formula & symmetry & system & theory & remark & principal ⁹¹Zr hyperfine value (smallest in size) [MHz] & principal ⁹¹Zr hyperfine value (middle in size) [MHz] & principal ⁹¹Zr hyperfine value (largest in size) [MHz] \\
\hline
monoclinic ZrO2 & P21/c & F on O's site next to Y on Zr's site, charge +1, spin 1/2, on the O site with 3 Zr at a mean 2.09 Å, about C1 symmetry, nucleus: Zr with 7 O at 2.07 to 2.19 Å, 2.16 Å from the atom with the most spin & HSE06 hybrid DFT & the isotropic part is numerically unsure by about 3 MHz; the isotropic part lacks core polarization & 9.63 & 11.4 & 12.2 \\
monoclinic HfO2 & P21/c & Zr–Ta complex (Zr_Hf–Ta_Hf), charge -1, spin 1, about C1 symmetry, nucleus: Zr with 7 O at 2.06 to 2.29 Å, part of the defect, 3.33 Å from the atom with the most spin & HSE06 hybrid DFT & hardly checked against measurements for such a metal; the isotropic part is numerically unsure by about 3 MHz; the isotropic part lacks core polarization & 1.86 & 3.59 & 5.39 \\
HfZrO4 & Pc & Pt on Hf's site, polar orthorhombic phase, Hf and Zr in alternate (001) planes, charge -3, spin 1/2, about C1 symmetry, nucleus: Zr with 7 O at 2.02 to 2.33 Å and 1 Pt at 2.77 Å, 2.77 Å from the atom with the most spin & HSE06 hybrid DFT & hardly checked against measurements for such a metal; this charge is never the stable one; the isotropic part is numerically unsure by about 3 MHz; the isotropic part lacks core polarization & 0.70 & 3.50 & 4.23 \\
zircon (ZrSiO4) & - & vacancy–Al complex (V_O–Al_Si), charge +2, spin 1/2, about C1 symmetry, nucleus: Zr with 8 O at 2.13 to 2.32 Å, 4.73 Å from the atom with the most spin & HSE06 hybrid DFT & the isotropic part is numerically unsure by about 3 MHz; the isotropic part lacks core polarization & -0.17 & -0.20 & -1.29 \\